Ni3Mg2O8 (space group C2/m) by r²SCAN+U → bulk over shear modulus 2.53, longitudinal sound speed 7.23 km/s, transverse sound speed 3.68 km/s, mean sound speed 4.12 km/s, Debye temperature 577 K, minimum lattice thermal conductivity 1.8 W/(m K)